DFT results

Ga4PN3 (P-43m) was studied in PET-OMAD-S (machine-learned potential), where its formation energy referenced to the F4̄3m phases of GaN and GaP equals 192.3 meV/atom.